formula & symmetry & system & method & remark & result \\
\hline
FeCdSr2O4 & I4/mmm & - & PET-OMat-S (machine-learned potential) & - & lowest Γ-point phonon frequency excluding acoustic modes (imaginary reported as negative) 36.08 1/cm \\
In5P4As & I-4m2 & - & PBE+D3 & doubtful: it includes the strain energy of another functional's geometry & heat of formation -0.24 eV per atom \\
WTi & P21/m & under biaxial strain of +0.5% in the (001) plane & EAM (force field) & - & atomic volume 17.0 A^3/atom \\
GaBPAs & R3m & - & SCAN & doubtful: it includes the strain energy of another functional's geometry & heat of formation -0.17 eV per atom \\